{"formula": "amorphous Ta2O5 with 4.7 OH per nm², carrying the product of O-H* + Ru(dmbd)(CO)3 → O-Ru(CO)3(dmbd·H)*", "case": "reaction Ru(CO)3(dmbd·H)* + H2 → RuH(CO)3* + dmbd·H2, 1.27 nm² cell", "xc": "rev-vdW-DF2//r²SCAN+rVV10", "remark": "not checked against measurements; one patch of a glass that a learned potential made; the precursor's own reaction is doubtful; the slab has a lower form", "reaction energy (from the separated reactants to the adsorbed products) [eV]": 0.05, "reaction energy (from the separated reactants to the separated products) [eV]": 0.80, "reaction energy (from the separated reactants to the separated products, with the surface annealed) [eV]": 0.47, "desorption energy of the gaseous product [eV]": 0.75}